Computed values

DD-RSH-CAM predicts that a H substitutional on P (H$_{\mathrm{P}}$) in cubic GaP has a d$_{min}$(H–Ga), q = +2 of 1.67 Å, a H dopant offset from the lattice site at q = +2 of 0.62 Å, a d$_{min}$(H–Ga), q = 0 of 1.57 Å, a H dopant offset from the lattice site at q = 0 of 0.95 Å, a d$_{min}$(H–Ga), q = -1 of 1.77 Å and a H dopant offset from the lattice site at q = -1 of 1.14 Å.

HSE06 gives H on O's site in beta-Ga2O3 (C2/m) (on the 4i site with 3 Ga neighbours at a mean 1.87 Å) a d$_{min}$(H–Ga), q = +1 of 1.73 Å and a H dopant offset from the lattice site at q = +1 of 0.30 Å.